First-principles data

Crystal; Theory; Remark; Bond cleavage energy at 0 K [eV]
gas-phase dissociation TaMeCl → TaMe + Cl; B2GP-PLYP-D3(BJ)//ωB97X-D3(BJ); "not checked against measurements; a ground state's spin is unsure"; 4.79
dissociation of TaF2(OH) into TaF(OH) and F in the gas phase; B2GP-PLYP-D3(BJ)//ωB97X-D3(BJ); "not checked against measurements; a ground state's spin is unsure"; 6.68